r2SCAN run on Sb at the Σ17 (530)/[001] STGB of body-centered cubic Mo, Mo substitutional site, 1.9 Å off the boundary plane, 1 solute/0.87 nm² (remark: this method missed its lab check) finished: impurity segregation energy with respect to the substitutional position in bulk Mo (negative = attractive) = -0.79 eV